{"formula": "monoclinic CsRbHfSe3", "sg": "C2/c", "xc": "r2SCAN+SOC", "r2SCAN gap with the coupling [eV]": 2.10}
{"formula": "monoclinic Ca2Ag3Ga", "sg": "Cm", "xc": "DFT (r2SCAN)", "resistivity times mean free path along worst axis [×10⁻¹⁶ Ω m²]": 26.9}
{"formula": "monoclinic Cs2Mg3F8", "sg": "C2/m", "xc": "DFT (r2SCAN)", "electron density of states mass [m_e]": 0.56, "effective density of conduction states at 300 K [per cm³]": 1.1e+19, "distance to the next conduction band [eV]": 1.07, "hole mass [m_e]": 9.8, "hole density of states mass [m_e]": 9.2, "effective density of valence states at 300 K [per cm³]": 7e+20}
{"formula": "rhombohedral Sc3HfRh4", "sg": "R-3m", "xc": "DFT (r2SCAN)", "permittivity at 633 nm (ε1)": -3.8, "permittivity at 633 nm (ε2)": 11}
{"formula": "K2ThNpTe4", "sg": "P2/m", "xc": "r2SCAN+rVV10", "volume [Å³ per atom]": 36}
{"formula": "LaAg2", "sg": "P6/mmm", "xc": "DFT (r2SCAN)", "volume [Å³ per atom]": 25}
{"formula": "orthorhombic Sr6In5Ga", "sg": "Cmmm", "xc": "DFT (r2SCAN)", "nearest neighbours (Sr–Ga) [Å]": 3.43, "nearest neighbours (Sr–In) [Å]": 3.46}
{"formula": "tetragonal RhPd4Cu5", "sg": "P4/mmm", "xc": "DFT (r2SCAN)", "states at the Fermi level [per eV per atom]": 0.58}
{"formula": "orthorhombic Ag3Zn", "sg": "Pmmn", "xc": "DFT (r2SCAN)", "colour CIELAB (L*)": 97, "colour CIELAB (a*)": -3, "colour CIELAB (b*)": 8, "colour CIELAB (C*)": 8}
{"formula": "tetragonal LaSc2In3", "sg": "P4/mmm", "xc": "DFT (r2SCAN)", "electrons per atom (filled shells, La 5d)": 2.3, "band centre from the Fermi level (filled shells, La 5d) [eV]": -1.77, "electrons per atom (filled shells, La 4f)": 0.2, "band centre from the Fermi level (filled shells, La 4f) [eV]": -0.99, "electrons per atom (filled shells, Sc 3d)": 1.8, "band centre from the Fermi level (filled shells, Sc 3d) [eV]": -1.66}
{"formula": "monoclinic Ba2Cr2Ti4O13", "sg": "C2/m", "xc": "r2SCAN+U", "shear modulus [GPa]": 75.1, "Young's modulus [GPa]": 192, "Poisson ratio": 0.28, "density [g/cm³]": 4.89, "hydrostatic bulk modulus [GPa]": 136, "universal anisotropy index": 0.45}
{"formula": "triclinic barium cadmium diphosphate", "sg": "P-1", "xc": "r2SCAN shifted to the HSE06 gap", "refractive index at long wavelengths": 1.69, "electronic permittivity": 2.85, "refractive index at 589 nm": 1.70, "birefringence at long wavelengths": 0.016, "birefringence at 589 nm": 0.017, "Abbe number": 69}
{"formula": "hexagonal SrRh3Ga2", "sg": "P6/mmm", "xc": "DFT (r2SCAN)", "field gradient Vzz (Sr) [×10²¹ V/m²]": 3.49, "field gradient's asymmetry (Sr)": 0.00, "quadrupole coupling size (Sr) [MHz]": 25.7, "highest NQR line (Sr) [MHz]": 4.29, "field gradient Vzz (Rh) [×10²¹ V/m²]": -6.46, "field gradient's asymmetry (Rh)": 0.80}
{"formula": "tetragonal CaAu6Sn2", "sg": "P4/mmm", "xc": "DFT (r2SCAN)", "calculated band gap with spin-orbit coupling [eV]": 0.00}
{"formula": "cubic LiScPtAl", "sg": "F-43m", "xc": "DFT (r2SCAN)", "unscreened plasma energy of free electrons [eV]": 4.15, "lowest plasmon [eV]": 4.98, "width of clear window above plasmon [eV]": 0.00, "sunlight absorbed by an opaque piece [%]": 54, "daylight through a 10 nm film [%]": 27, "mean interband ε2 from 800 to 2500 nm": 5.5}
{"formula": "orthorhombic Sc2PtSi", "sg": "Amm2", "xc": "DFT (r2SCAN)", "field gradient Vzz (Si) [×10²¹ V/m²]": 2.00, "field gradient's asymmetry (Si)": 0.35}
{"formula": "tetragonal Ru2HfIn", "sg": "P4/mmm", "xc": "DFT (r2SCAN)", "mean interband ε2 from 800 to 2500 nm": 13}
{"formula": "cubic Mn2MoAl", "sg": "Fm-3m", "xc": "DFT (r2SCAN)", "remark": "metallic, and in good metals electrons carry most of the heat", "bulk over shear modulus": 1.89, "longitudinal sound speed [km/s]": 5.81, "transverse sound speed [km/s]": 3.24, "mean sound speed [km/s]": 3.61, "Debye temperature [K]": 441, "minimum lattice thermal conductivity [W/(m K)]": 1.2}
{"formula": "orthorhombic LiTl2CuTe2", "sg": "Ibam", "xc": "hybrid DFT (HSE06)", "calculated band gap [eV]": 0.9}
{"formula": "Sc2ZrRu3Ge3", "sg": "Amm2", "xc": "DFT (r2SCAN)", "log moment slope with log volume": 3.37, "hydrostatic bulk modulus [GPa]": 168}
{"formula": "orthorhombic LaEuPt2", "sg": "Amm2", "xc": "DFT (r2SCAN)", "electrons per atom (filled shells, Eu 4f)": 6.8, "band centre from the Fermi level (filled shells, Eu 4f) [eV]": -0.35, "electrons per atom (filled shells, Pt 5d)": 9.0, "band centre from the Fermi level (filled shells, Pt 5d) [eV]": -3.23}
{"formula": "rhombohedral ordered MgBr0.5Cl1.5", "sg": "R-3m", "xc": "r2SCAN+rVV10", "mean Bader basin volume (Mg) [Å³]": 5.5, "mean Bader basin volume (Br) [Å³]": 35.9, "mean Bader basin volume (Cl) [Å³]": 30.9}
{"formula": "hexagonal Sc2Co12Si7", "sg": "P-6", "xc": "DFT (r2SCAN)", "states at the Fermi level per eV per atom of its element (Sc 3d)": 0.56, "states at the Fermi level per eV per atom of its element (Co 3d)": 0.71, "states at the Fermi level per eV per atom of its element (Si 3p)": 0.20}
{"formula": "monoclinic Pd5Ga", "sg": "C2/m", "xc": "DFT (r2SCAN)", "colour CIELAB (L*)": 83, "colour CIELAB (a*)": 1, "colour CIELAB (b*)": 4, "colour CIELAB (C*)": 4}